{"formula": "orthorhombic gold indium tin antimonide (Au4In2SnSb)", "sg": "Pmm2", "xc": "PET-OMat-S (machine-learned potential)", "formation energy [eV per atom]": -0.17}
{"formula": "Bi2Sb4SeTe8", "sg": "Cm", "case": "sheet, 1 layer", "xc": "rVV10", "formation energy [eV per atom]": -0.08}
{"formula": "hexagonal Hf4C2AsTe", "sg": "P-6m2", "xc": "SevenNet-l3i5 (machine-learned potential)", "formation energy [eV per atom]": -0.94}
{"formula": "Au3SnSb2", "sg": "I4/mmm", "xc": "HSE06", "remark": "doubtful: it includes the strain energy of another functional's geometry", "formation energy [eV per atom]": -0.02}
{"formula": "orthorhombic ordered Ta2.5Nb1.5Si3", "sg": "Amm2", "xc": "PBEsol", "formation energy [eV per atom]": -0.40}
{"formula": "LaFe2C2", "sg": "Fddd", "xc": "OFR2", "remark": "doubtful: it includes the strain energy of another functional's geometry", "formation energy [eV per atom]": -0.30}
{"formula": "tetragonal Ca4GeTe4S", "sg": "I4", "xc": "HSE06", "formation energy [eV per atom]": -1.51}
{"formula": "rhombohedral barium gold nitride (Ba2AuN)", "sg": "R3m", "xc": "r²SCAN", "formation energy [eV per atom]": -0.68}
{"formula": "orthorhombic titanium antimonide (Ti5Sb)", "sg": "Cmmm", "xc": "r2SCAN+SOC", "formation energy [eV per atom]": -0.27}
{"formula": "monoclinic Y6PSe3S2", "sg": "C2/m", "xc": "r²SCAN", "formation energy [eV per atom]": -2.15}
{"formula": "NaGeF2Br", "sg": "P21/m", "xc": "rSCAN", "remark": "doubtful: it includes the strain energy of another functional's geometry", "formation energy [eV per atom]": -2.05}
{"formula": "monoclinic Co8NiPt2 intermetallic", "sg": "Cm", "xc": "r²SCAN", "formation energy [eV per atom]": -0.06}
{"formula": "Ni5Al3", "sg": "Cmmm", "xc": "LDA", "formation energy [eV per atom]": -0.61}
{"formula": "monoclinic AsP", "sg": "P2_1/m", "xc": "r2SCAN+D3(BJ)", "formation energy [eV per atom]": 0.06}
{"formula": "hexagonal Al3PAs2", "sg": "P6_3mc", "xc": "MACE-MPA-0 (machine-learned potential)", "formation energy [eV per atom]": -0.52}
{"formula": "tetragonal AgCu2Al2 intermetallic", "sg": "P4/mbm", "xc": "r²SCAN", "formation energy [eV per atom]": -0.10}
{"formula": "tetragonal TaW5Pt2 intermetallic", "sg": "P-4m2", "xc": "r²SCAN", "formation energy [eV per atom]": -0.05}
{"formula": "tetragonal Ag3Cu intermetallic", "sg": "P4/mmm", "xc": "MS1", "remark": "doubtful: it includes the strain energy of another functional's geometry", "formation energy [eV per atom]": 0.06}
{"formula": "tetragonal titanium chromium nitride (TiCrN)", "sg": "P4/nmm", "xc": "r²SCAN", "remark": "doubtful: it includes the strain energy of another functional's geometry", "formation energy [eV per atom]": -1.19}
{"formula": "tetragonal SrCaAg intermetallic", "sg": "I4mm", "xc": "PET-OMat-S (machine-learned potential)", "formation energy [eV per atom]": -0.20}
{"formula": "Sn2Si5C6Ge", "sg": "Cm", "xc": "r²SCAN", "formation energy [eV per atom]": 0.21}
{"formula": "Ge2TeS3", "sg": "C2", "xc": "r2SCAN-L", "formation energy [eV per atom]": -0.29}
{"formula": "tetragonal sodium indium gallium selenide (Na2InGaSe4)", "sg": "I-4", "xc": "PBEsol", "formation energy [eV per atom]": -0.80}
{"formula": "BaMg2AgIn", "sg": "I4mm", "xc": "r2SCAN+D3(BJ)", "formation energy [eV per atom]": -0.27}
{"formula": "monoclinic rhodium nickel boride (Rh3NiB2)", "sg": "C2/m", "xc": "r²SCAN", "formation energy [eV per atom]": -0.30}
{"formula": "Mn3Fe6CoNi5", "sg": "Cm", "xc": "PET-OMat-S (machine-learned potential)", "formation energy [eV per atom]": 0.03}
{"formula": "KTlTe2", "sg": "I4/mcm", "xc": "vdW-DF-cx", "formation energy [eV per atom]": -0.58}
{"formula": "monoclinic ordered ZnSe0.2Te0.8", "sg": "Cm", "xc": "PBEsol", "formation energy [eV per atom]": -0.45}
{"formula": "monoclinic rubidium strontium zinc selenide (Rb2SrZn2Se4)", "sg": "C2/m", "xc": "MACE-MPA-0 (machine-learned potential)", "formation energy [eV per atom]": -1.20}
{"formula": "rhombohedral Ca4MgIn3 intermetallic", "sg": "R-3m", "xc": "LDA", "remark": "doubtful: it includes the strain energy of another functional's geometry", "formation energy [eV per atom]": -0.48}
{"formula": "BaZn3Ga", "sg": "I4mm", "xc": "LDA", "remark": "doubtful: it includes the strain energy of another functional's geometry", "formation energy [eV per atom]": -0.23}
{"formula": "monoclinic Bi4Sb2Se4Te5", "sg": "Cm", "case": "two-dimensional (2D) nanosheet, 1-layer", "xc": "LDA", "formation energy [eV per atom]": -0.16}